Computed values

* zinc-blende ZnSe (space group F-43m, cubic), copper-for-zinc substitution (CuZn), with the pure elements as reservoirs: HSE06 hybrid DFT (remark: not checked against measurements) E_form (EF at midgap) 1.35 eV, stable charge state q at midgap EF -1 e, defect formation energy at the valence band maximum (q = 0) 1.88 eV, defect formation energy at the valence band maximum (q = -1) 2.56 eV
* monoclinic zirconia, copper-for-zirconium substitution (CuZr), with the pure elements as reservoirs: rev-vdW-DF2 with HSE06 band edges (remark: not checked against measurements) E_form (EF at midgap) 9.43 eV, stable charge state q at midgap EF -2 e
* germanium-I, chromium substitutional (CrGe), with the pure elements as reservoirs: rev-vdW-DF2 with HSE06 band edges (remark: an unsure finite-size correction; not checked against measurements) E_form (EF at midgap) 1.98 eV, stable charge state q at midgap EF 0.00 e
* alpha-aluminum fluoride, nitrogen in an interstitial position (N_i), with the pure elements as reservoirs: HSE06 hybrid DFT (remark: a lower state may be missing; not checked against measurements) E_form (EF at midgap) 5.74 eV, stable charge state q at midgap EF 0.00 e, defect formation energy at the valence band maximum (q = +1) 2.91 eV, defect formation energy at the valence band maximum (q = 0) 5.74 eV, defect formation energy at the valence band maximum (q = -1) 12.75 eV
* 2H-molybdenum ditelluride, oxygen-for-tellurium substitution (OTe), with the pure elements as reservoirs: HSE06 hybrid DFT (remark: not checked against measurements) E_form (EF at midgap) -1.18 eV, stable charge state q at midgap EF 0.00 e, defect formation energy at the valence band maximum (q = 0) -1.18 eV
* FeSi-type RuSi (space group P213), interstitial Ti, with the pure elements as reservoirs: HSE06 hybrid DFT (remark: an unsure finite-size correction; a lower state may be missing; the guest may have taken a host atom's site; a hybrid suits this metal reservoir poorly; not checked against measurements) E_form (EF at midgap) 5.01 eV, stable charge state q at midgap EF 2 e, defect formation energy at the valence band maximum (q = +2) 4.26 eV
* HfZrO4 (space group P-1), interstitial As, an ordered alloy, with the pure elements as reservoirs: rev-vdW-DF2 with HSE06 band edges (remark: a lower state may be missing; not checked against measurements) E_form (EF at midgap) 4.18 eV, stable charge state q at midgap EF 1 e
* alpha-Si3N4 (space group P31c), Ge on Si's site, on the 6c site with 4 N neighbours at a mean 1.74 Å, with the pure elements as reservoirs: r²SCAN with HSE06 band edges (remark: not checked against measurements) E_form (EF at midgap) 2.66 eV, stable charge state q at midgap EF 0.00 e
* C-type scandium oxide, antimony-for-scandium substitution (SbSc), on the 8a site with 6 O neighbours at a mean 2.12 Å, with the pure elements as reservoirs: HSE06 hybrid DFT (remark: a hybrid suits this metal reservoir poorly; not checked against measurements) E_form (EF at midgap) 6.40 eV, stable charge state q at midgap EF 2 e, defect formation energy at the valence band maximum (q = +2) 0.69 eV, defect formation energy at the valence band maximum (q = 0) 7.66 eV
* tellurium-I, nickel in an interstitial position (Ni_i), with the pure elements as reservoirs: r²SCAN+rVV10 with HSE06 band edges (remark: an unsure finite-size correction; a lower state may be missing; not checked against measurements) E_form (EF at midgap) 0.59 eV, stable charge state q at midgap EF 0.00 e
* 2H-molybdenum diselenide, tin-for-molybdenum substitution (SnMo), with the pure elements as reservoirs: HSE06 hybrid DFT (remark: a hybrid suits this metal reservoir poorly; not checked against measurements) E_form (EF at midgap) 4.27 eV, stable charge state q at midgap EF -1 e, defect formation energy at the valence band maximum (q = +1) 4.45 eV, defect formation energy at the valence band maximum (q = 0) 4.46 eV, defect formation energy at the valence band maximum (q = -1) 4.97 eV, defect formation energy at the valence band maximum (q = -2) 5.99 eV
* α-antimony telluride, sodium in an interstitial position (Na_i), with the pure elements as reservoirs: r²SCAN+rVV10 with HSE06 band edges (remark: an unsure finite-size correction; a lower state may be missing; not checked against measurements) E_form (EF at midgap) -0.90 eV, stable charge state q at midgap EF 1 e
* cubic perovskite strontium titanate, tantalum in an interstitial position (Ta_i), with the pure elements as reservoirs: rev-vdW-DF2 with HSE06 band edges (remark: a lower state may be missing; an unsure finite-size correction; not checked against measurements) E_form (EF at midgap) -1.21 eV, stable charge state q at midgap EF 5 e
* ceria (CeO2) (space group Fm-3m), interstitial Ti, with the pure elements as reservoirs: r²SCAN with HSE06 band edges (remark: a lower state may be missing; not checked against measurements) E_form (EF at midgap) -3.48 eV, stable charge state q at midgap EF 4 e
* rutile germanium dioxide, phosphorus-for-germanium substitution (PGe), with the pure elements as reservoirs: rev-vdW-DF2 with HSE06 band edges (remark: not checked against measurements) E_form (EF at midgap) -0.90 eV, stable charge state q at midgap EF 1 e
* MgZn7Se8 (space group F-43m), Zr on Mg's site, an ordered alloy, with the pure elements as reservoirs: rev-vdW-DF2 with HSE06 band edges (remark: not checked against measurements) E_form (EF at midgap) 1.06 eV, stable charge state q at midgap EF 2 e
* bromellite (beryllium oxide), boron-for-beryllium substitution (BBe), with the pure elements as reservoirs: rev-vdW-DF2 with HSE06 band edges (remark: not checked against measurements) E_form (EF at midgap) 2.42 eV, stable charge state q at midgap EF 1 e
* wurtzite aluminum nitride, tin-for-aluminum substitution (SnAl), with the pure elements as reservoirs: r²SCAN with HSE06 band edges (remark: not checked against measurements) E_form (EF at midgap) 4.30 eV, stable charge state q at midgap EF 1 e
* α-alumina (space group R-3c, rhombohedral), lanthanum-for-aluminum substitution (LaAl), with the pure elements as reservoirs: r²SCAN with HSE06 band edges (remark: not converged with the cell's size; not checked against measurements) E_form (EF at midgap) 3.45 eV, stable charge state q at midgap EF 0.00 e
* ordered Sc0.125Al0.875N (space group Cm, monoclinic), molybdenum-for-scandium substitution (MoSc), an ordered alloy, with the pure elements as reservoirs: r²SCAN with HSE06 band edges (remark: not checked against measurements) E_form (EF at midgap) 4.10 eV, stable charge state q at midgap EF 1 e
* GeSi3 (space group P-4m2), interstitial K, an ordered alloy, with the pure elements as reservoirs: rev-vdW-DF2 with HSE06 band edges (remark: a lower state may be missing; not checked against measurements) E_form (EF at midgap) 3.55 eV, stable charge state q at midgap EF 1 e
* wurtzite GaN (space group P63mc), Sr on Ga's site, with the pure elements as reservoirs: rev-vdW-DF2 with HSE06 band edges (remark: not converged with the cell's size; not checked against measurements) E_form (EF at midgap) 2.52 eV, stable charge state q at midgap EF -1 e
* diamond cubic Si (space group Fd-3m), interstitial P, with the pure elements as reservoirs: HSE06 hybrid DFT (remark: a lower state may be missing; not checked against measurements) E_form (EF at midgap) 3.45 eV, stable charge state q at midgap EF 1 e, defect formation energy at the valence band maximum (q = +1) 2.88 eV, defect formation energy at the valence band maximum (q = 0) 3.45 eV, defect formation energy at the valence band maximum (q = -1) 4.18 eV
* CuAu-ordered Ga0.5Al0.5As (space group P-4m2, tetragonal), fluorine-for-arsenic substitution (FAs), an ordered alloy, with the pure elements as reservoirs: r²SCAN with HSE06 band edges (remark: not checked against measurements) E_form (EF at midgap) -1.47 eV, stable charge state q at midgap EF 0.00 e
* rhombohedral Bi2Te3 (space group R-3m), As on Bi's site, with the pure elements as reservoirs: r²SCAN+rVV10 with HSE06 band edges (remark: not checked against measurements) E_form (EF at midgap) 0.85 eV, stable charge state q at midgap EF 0.00 e
* sinoite (disilicon dinitride oxide), erbium-for-silicon substitution (ErSi), with the pure elements as reservoirs: r²SCAN with HSE06 band edges (remark: not converged with the cell's size; the guest's 4f shell is frozen; not checked against measurements) E_form (EF at midgap) 1.20 eV, stable charge state q at midgap EF -1 e
* GaAl7N8 (space group Cm), Cd on Al's site, an ordered alloy, on the 2a site with 4 N neighbours at a mean 1.90 Å, with the pure elements as reservoirs: HSE06 hybrid DFT (remark: a lower state may be missing; not checked against measurements) E_form (EF at midgap) 4.95 eV, stable charge state q at midgap EF -1 e, defect formation energy at the valence band maximum (q = +1) 6.42 eV, defect formation energy at the valence band maximum (q = 0) 6.64 eV, defect formation energy at the valence band maximum (q = -1) 7.57 eV
* C-type yttrium oxide, platinum in an interstitial position (Pt_i), in the growth that favours it most, with chemical potentials relative to the elements of 0 eV for Pt: r²SCAN with HSE06 band edges (remark: a lower state may be missing; not checked against measurements) E_form (EF at midgap) 4.02 eV
* rutile tin dioxide, tungsten in an interstitial position (W_i), with the pure elements as reservoirs: rev-vdW-DF2 with HSE06 band edges (remark: a lower state may be missing; an unsure finite-size correction; not checked against measurements) E_form (EF at midgap) -0.27 eV, stable charge state q at midgap EF 4 e
* bixbyite In2O3 (space group Ia-3), P on In's site, on the 24d site with 6 O neighbours at a mean 2.19 Å, with the pure elements as reservoirs: HSE06 hybrid DFT (remark: not checked against measurements) E_form (EF at midgap) -2.82 eV, stable charge state q at midgap EF 2 e, defect formation energy at the valence band maximum (q = +2) -5.43 eV
* ferroelectric lithium niobate, sodium-for-niobium substitution (NaNb), with the pure elements as reservoirs: rev-vdW-DF2 with HSE06 band edges (remark: not checked against measurements) E_form (EF at midgap) 8.19 eV, stable charge state q at midgap EF -4 e
* Cu2O (space group Pn-3m), interstitial Zn, with the pure elements as reservoirs: r²SCAN with HSE06 band edges (remark: a lower state may be missing; not checked against measurements) E_form (EF at midgap) 1.95 eV, stable charge state q at midgap EF 1 e